With Boltzmann equation in r2SCAN+U, with Mg's mass set to 58.7, we obtain for MgCu2SiO5 [C2/m] (temperature: 300, mass of: Mg, mass: 58.7) (remark: without scattering by spins) a κl,avg (300 K, BTE, r2SCAN+U, mass of one element modified) of 6.35 W/m·K, a lattice thermal conductivity along the most conductive direction at 300 K from the Boltzmann transport equation (r2SCAN+U, atomic mass of one element changed) of 9.63 W/m·K, a minimum over directions of the lattice thermal conductivity κl at 300 K from r2SCAN+U Boltzmann transport with mass substitution on one element of 3.94 W/m·K, a lattice thermal conductivity anisotropy ratio κ_max/κ_min at 300 K (BTE, r2SCAN+U, one element's mass changed) of 2.45, an average isotopically pure lattice thermal conductivity at 300 K (BTE, r2SCAN+U, atomic mass of one element modified) of 6.40 W/m·K and an a-axis lattice thermal conductivity at 300 K (BTE, r2SCAN+U, atomic mass of one element modified) of 6.44 W/m·K.

Calculations on rock salt YO with r2SCAN yield a ΔHf of -2.99 eV atom⁻¹.